According to transition-state theory on r²SCAN+rVV10, the reaction HfCp(NMe2)3 → C11H22HfN3* + H* (by C-H scission; HfCp(NMe2)3 = (cyclopentadienyl)tris(dimethylamido)hafnium) at a full inhibitor layer of 1,3-dimethylimidazol-2-ylidene (bound by IMe → C5H7N2* + ½ H2; 3.8 per nm²), less one molecule per cell, on bare ruthenium(0001) (1.57 nm² slab cell, gas phase at 10 Pa) (remark: not checked against measurements; a product has no bond to the surface, and might desorb; with estimated vibrations) has a lg(k_rev/s⁻¹), T = 250 °C of 8.9. At the transition-state theory on rev-vdW-DF2//r²SCAN+rVV10 level, the reaction O-H* + HfCp(NMe2)3 → O-Hf(C5H5)(NMe2)2* + HNMe2 (HfCp(NMe2)3 = (cyclopentadienyl)tris(dimethylamido)hafnium) at a full inhibitor layer of methanethiol (bound by MeSH + OH* → CH3S* + H2O; 3.3 per nm²), less one molecule per cell, on amorphous HfO2 with 6.7 OH/nm² (1.19 nm² slab cell, gas phase at 10 Pa) (remark: not checked against measurements; a spectator ligand has slipped on or left its metal; one patch of a glass that a learned potential made; with estimated vibrations) shows a lg(k_rev/s⁻¹), T = 250 °C of 11.6. According to transition-state theory on r²SCAN+rVV10, the reaction OH* + BuSH → SBu* + H2O (BuSH = butanethiol) on wz-CoO(0001) with 5.7 bridging OH nm⁻², as a model of the native oxide on cobalt (1.40 nm² slab cell, gas phase at 10 Pa) (remark: this method missed its lab check on sticking probabilities) has a lg(k_rev/s⁻¹), T = 250 °C of 10.2 and a log10 γ (γ = reaction probability per collision) at 250 °C of 0.0. According to transition-state theory on rev-vdW-DF2//r²SCAN+rVV10, the reaction O-H* + Ru(acac)3 → O-Ru(acac)2* + Hacac (Ru(acac)3 = tris(acetylacetonato)ruthenium) at a full inhibitor layer of (dimethylamino)trimethylsilane (bound by SiMe3(NMe2) + H* → SiC3H9* + C2H7N; 0.7 per nm²) on methylated amorphous SiO2 (a model of SiOCH), with 2.8 Si-CH3 and 1.4 OH per nm² (1.45 nm² cell, gas at 10 Pa) (remark: not checked against measurements; an unconfirmed saddle; one patch of a glass that a learned potential made; the slab may have a lower form; with estimated vibrations) has a lg(k_rev/s⁻¹), T = 250 °C of 12.4 and a log10 γ (γ = reaction probability per collision) at 250 °C of -17.4.